DD-r²SCAN gives a N–Al defect pair (N_Si–Al_Si) in silicon (net magnetization 0 μB (q = 0), 1 μB (q = -1)) a mass-weighted lattice relaxation ΔQ between the 0 and -1 charge states of 4.58 amu^½ Å and a maximum displacement of any atom between the q = 0 and q = -1 geometries of 0.59 Å. r²SCAN gives a F–As defect pair (F_N–As_N) in gallium(III) nitride (N↑ − N↓ equivalent to 0 μB at q = +2 and 1 μB at q = +1, higher-lying local minimum at q = +2) (remark: one charge is never the lowest (negative U)) a mass-weighted lattice relaxation ΔQ between the +2 and +1 charge states of 4.47 amu^½ Å and a maximum displacement of any atom between the q = +2 and q = +1 geometries of 0.58 Å. r²SCAN gives Cd on the Ge site (Cd_Ge) in rutile germania [P4_2/mnm, tetragonal] (net magnetization 1 μB (q = -1), 0 μB (q = -2)) a mass-weighted lattice relaxation ΔQ between the -1 and -2 charge states of 0.89 amu^½ Å and a maximum displacement of any atom between the q = -1 and q = -2 geometries of 0.05 Å. r²SCAN gives an O–H defect pair (O_i–H_i) in monoclinic hafnia (N↑ − N↓ equivalent to 1 μB at q = -2 and 0 μB at q = -3, higher-lying local minimum at q = -3) (remark: one charge is never the lowest (negative U); the pair isn't bound at some charges) a mass-weighted lattice relaxation ΔQ between the -2 and -3 charge states of 9.91 amu^½ Å and a maximum displacement of any atom between the q = -2 and q = -3 geometries of 1.01 Å. r²SCAN predicts that Cl on C's site next to interstitial H in 4H-SiC [P63mc] (on the quasi-cubic site of C, net spin 0 μB at charge +2 and 1 μB at charge +1) (remark: depends on the cell's size) has a mass-weighted lattice relaxation ΔQ between the +2 and +1 charge states of 1.54 amu^½ Å and a maximum displacement of any atom between the q = +2 and q = +1 geometries of 0.26 Å. DD-r²SCAN gives Pd on the In site (Pd_In) in indium(III) phosphide (net magnetization 2 μB (q = -1), 1 μB (q = -2)) (remark: the spin is unsure) a mass-weighted lattice relaxation ΔQ between the -1 and -2 charge states of 2.88 amu^½ Å and a maximum displacement of any atom between the q = -1 and q = -2 geometries of 0.10 Å. HSE gives a H–vacancy defect pair (H_i–V_Si) in α-quartz silicon dioxide (N↑ − N↓ equivalent to 1 μB at q = -2 and 0 μB at q = -3, higher-lying local minimum at q = -3) (remark: one charge is never the lowest (negative U); an unsure charge correction) a mass-weighted lattice relaxation ΔQ between the -2 and -3 charge states of 12.87 amu^½ Å and a maximum displacement of any atom between the q = -2 and q = -3 geometries of 1.24 Å. HSE predicts that Cu on the Cd site (Cu_Cd) in cadmium telluride (net magnetization 1 μB (q = 0), 0 μB (q = -1)) has a mass-weighted lattice relaxation ΔQ between the 0 and -1 charge states of 2.90 amu^½ Å and a maximum displacement of any atom between the q = 0 and q = -1 geometries of 0.08 Å. HSE gives Ta on Al's site in wurtzite AlN [P63mc] (net spin 1 μB at charge +1 and 2 μB at charge 0) a mass-weighted lattice relaxation ΔQ between the +1 and 0 charge states of 2.02 amu^½ Å and a maximum displacement of any atom between the q = +1 and q = 0 geometries of 0.13 Å. HSE predicts that W on Hf's site next to interstitial H in HfZrO4 [Pc] (net spin 2 μB at charge -1 and 1 μB at charge -2, in a metastable form at charge -1) has a mass-weighted lattice relaxation ΔQ between the -1 and -2 charge states of 4.36 amu^½ Å and a maximum displacement of any atom between the q = -1 and q = -2 geometries of 0.49 Å. DD-r²SCAN gives a H–N defect pair (H_i–N_As) in gallium(III) arsenide (N↑ − N↓ equivalent to 1 μB at q = 0 and 0 μB at q = -1, higher-lying local minimum at q = -1) (remark: one charge would lose its carrier to a band) a mass-weighted lattice relaxation ΔQ between the 0 and -1 charge states of 3.11 amu^½ Å and a maximum displacement of any atom between the q = 0 and q = -1 geometries of 0.31 Å. HSE predicts that the C vacancy near the interface of an Al2O3 layer on 4H-SiC(0001) (within the 4H-SiC layer, 1.4 Å from its Si-polar (0001) face adjoining Al2O3 at interface 1, site bonded to 4 Si) (remark: one site in one model; the defect moves or rebonds away from this site; not converged with the cell's size; this method missed its lab check; includes rebonding) has a 1D configuration coordinate offset ΔQ, charge states +4/+2 of 8.1 amu^½ Å. HISS predicts that Ir on Zn's site in wurtzite ZnO [P63mc] (net spin 0 μB at charge +3 and 1 μB at charge +2) has a mass-weighted lattice relaxation ΔQ between the +3 and +2 charge states of 3.17 amu^½ Å and a maximum displacement of any atom between the q = +3 and q = +2 geometries of 0.20 Å. HSE predicts that a N-on-B antisite defect (N_B) in c-boron nitride (net magnetization 1 μB (q = +1), 0 μB (q = 0)) has a mass-weighted lattice relaxation ΔQ between the +1 and 0 charge states of 0.98 amu^½ Å and a maximum displacement of any atom between the q = +1 and q = 0 geometries of 0.23 Å. HSE predicts that Se on the O site (Se_O) in beta-gallium(III) oxide (O site in a shell of 3 Ga, mean radius 1.91 Å, charge states +3 and +2 with net moments of 1 μB and 0 μB respectively) (remark: one charge is never the lowest (negative U)) has a mass-weighted lattice relaxation ΔQ between the +3 and +2 charge states of 3.40 amu^½ Å and a maximum displacement of any atom between the q = +3 and q = +2 geometries of 0.22 Å. HISS gives a N interstitial (N_i) in sapphire (aluminum oxide) (net magnetization 2 μB (q = +1), 1 μB (q = 0)) (remark: the same atoms are lower as another defect) a mass-weighted lattice relaxation ΔQ between the +1 and 0 charge states of 4.93 amu^½ Å and a maximum displacement of any atom between the q = +1 and q = 0 geometries of 0.78 Å. DD-r²SCAN gives Ag on the Zr site (Ag_Zr) in monoclinic zirconium dioxide (net magnetization 0 μB (q = -1), 1 μB (q = -2)) a mass-weighted lattice relaxation ΔQ between the -1 and -2 charge states of 3.08 amu^½ Å and a maximum displacement of any atom between the q = -1 and q = -2 geometries of 0.25 Å. HSE gives a Ga-on-P antisite defect (Ga_P) in gallium(III) phosphide (net magnetization 2 μB (q = 0), 1 μB (q = -1)) (remark: the spin is unsure) a mass-weighted lattice relaxation ΔQ between the 0 and -1 charge states of 2.27 amu^½ Å and a maximum displacement of any atom between the q = 0 and q = -1 geometries of 0.12 Å. DD-r²SCAN gives a Ti–C defect pair (Ti_Si–C_Si) in β-silicon nitride (N↑ − N↓ equivalent to 0 μB at q = 0 and 1 μB at q = -1, higher-lying local minimum at q = -1) a mass-weighted lattice relaxation ΔQ between the 0 and -1 charge states of 1.11 amu^½ Å and a maximum displacement of any atom between the q = 0 and q = -1 geometries of 0.10 Å.